Q: What does RPBE on rescaled rev-vdW-DF2 geometries give for a single Nb-for-Rh substitution in the uppermost atomic plane of Rh(110) (remark: the same calculation in rev-vdW-DF2 missed its lab check on pure metals)?
A: The substitution energy of Nb for Rh relative to bulk Nb and bulk Rh is -1.54 eV and the segregation energy relative to the equivalent site 5.2 Å below the surface (negative if this site is favored) is 0.34 eV.

Task: estimate the RPBE on rescaled rev-vdW-DF2 geometries result for substitutional Ni on the Si site 4.5 Å below the Mo/Si-terminated (110) surface of tetragonal MoSi2 (remark: the same calculation in rev-vdW-DF2 missed its lab check on pure metals).
Answer: substitution energy relative to bulk Si and ferromagnetic bulk Ni 1.69 eV

Task: estimate the rev-vdW-DF2 result for Sb in place of one Si atom 1.6 Å below the Ni/Si-terminated NiSi(010) surface (axes b < a < c) (remark: this method missed its lab check on pure metals; metastable, as a structure with a displaced host atom lies lower).
Answer: E_form(Sb_Si) with respect to SbH3(g) − 3/2 H2(g) and solid Si -0.04 eV and segregation energy relative to the equivalent site 5.0 Å below the surface (negative if this site is favored) -0.11 eV

Task: estimate the rev-vdW-DF2 result for the Al-terminated θ-CuAl2(001) slab with one Sc-for-Al substitution in its top atomic layer (remark: this method missed its lab check on pure metals; run without spin, though it may be magnetic).
Answer: substitution energy of Sc for Al relative to bulk Sc and bulk Al -0.67 eV and segregation energy relative to the equivalent site 4.7 Å below the surface (negative if this site is favored) 0.12 eV

Task: estimate the DFT (r2SCAN) result for Cu-site Na in amorphous Cu50Zr50 (mean over sites) (remark: not checked against measurements; a learned potential made the glass).
Answer: substitutional defect formation energy (bulk Na and bulk Cu reservoirs) 2.59 eV

Task: estimate the rev-vdW-DF2 result for Pd in place of one Ti atom 1.3 Å below the Al-terminated γ-TiAl(110) surface (indices of the four-atom cell) (remark: this method missed its lab check on pure metals).
Answer: substitution energy of Pd for Ti relative to bulk Pd and bulk Ti -0.61 eV and segregation energy relative to the equivalent site 4.2 Å below the surface (negative if this site is favored) -0.21 eV

Q: What does RPBE on r²SCAN geometries give for Cu-site K in amorphous Cu50Zr50 (mean over sites) (remark: not checked against measurements; a learned potential made the glass)?
A: The substitutional defect formation energy (bulk K and bulk Cu reservoirs) is 4.21 eV.

Task: estimate the BEEF-vdW on rescaled rev-vdW-DF2 geometries result for a single iridium solute atom on a substitutional site 4.2 Å below the (0001) surface of ruthenium (remark: the same calculation in rev-vdW-DF2 missed its lab check on pure metals).
Answer: substitution energy of Ir for Ru relative to bulk Ir and bulk Ru -0.22 eV

Task: estimate the rev-vdW-DF2 result for a single palladium solute atom on a substitutional site 2.2 Å below the (0001) surface of titanium (remark: this method missed its lab check on pure metals; magnetic, but relaxed without spin).
Answer: substitution energy of Pd for Ti relative to bulk Pd and bulk Ti -0.65 eV and segregation energy relative to the equivalent site 4.5 Å below the surface (negative if this site is favored) 0.35 eV

Q: What does RPBE on rescaled rev-vdW-DF2 geometries give for Mg substituting for one Ti atom at a depth of 3.8 Å in Si/Ti-terminated Ti5Si3(0001) (remark: the same calculation in rev-vdW-DF2 missed its lab check on pure metals)?
A: The substitution energy of Mg for Ti relative to bulk Mg and bulk Ti is 1.61 eV.

Q: What does DFT (r2SCAN) give for Ta-site B in amorphous Cu50Ta50 (mean over sites) (remark: not checked against measurements; a learned potential made the glass; only 2 sites gave a value)?
A: The substitutional defect formation energy (bulk B and bulk Ta reservoirs) is 0.61 eV.

Task: estimate the r²SCAN+rVV10 on rescaled rev-vdW-DF2 geometries result for the CoSi(100) slab with one Pd atom substituted at the Co site 0.1 Å below its Co/Si-terminated surface (remark: the same calculation in rev-vdW-DF2 missed its lab check on pure metals; the slab may have a lower magnetic state; the clean slab may be magnetic).
Answer: substitution energy ΔE_sub (Pd source: solid Pd, Co sink: bulk ferromagnetic Co) -0.76 eV

Task: estimate the r²SCAN+rVV10 on rescaled rev-vdW-DF2 geometries result for Rh in place of one Cu atom 2.5 Å below the Cu(110) surface (remark: the same calculation in rev-vdW-DF2 missed its lab check on pure metals).
Answer: substitution energy of Rh for Cu relative to bulk Rh and bulk Cu 0.13 eV and segregation energy relative to the equivalent site 3.7 Å below the surface (negative if this site is favored) 0.20 eV

Task: estimate the PBEsol on r²SCAN geometries result for Ti-site W in amorphous Ru50Ti50 (mean over sites) (remark: not checked against measurements; a learned potential made the glass; only 1 site gave a value).
Answer: substitutional defect formation energy (bulk W and bulk Ti reservoirs) 1.04 eV

Task: estimate the RPBE on rescaled rev-vdW-DF2 geometries result for the Al3Ti(110) slab with one Sc atom substituted at the Ti site 4.0 Å below its Al-terminated surface (remark: the same calculation in rev-vdW-DF2 missed its lab check on pure metals).
Answer: substitution energy of Sc for Ti relative to bulk Sc and bulk Ti 0.21 eV

Q: What does RPBE on rescaled rev-vdW-DF2 geometries give for Mn in place of one Mo atom 0.7 Å below the Mo(111) surface (remark: the same calculation in rev-vdW-DF2 missed its lab check on pure metals)?
A: The formation energy of substitutional Mn with respect to an isolated Mn atom and elemental solid Mo is -3.08 eV and the segregation energy relative to the equivalent site 5.2 Å below the surface (negative if this site is favored) is -0.43 eV.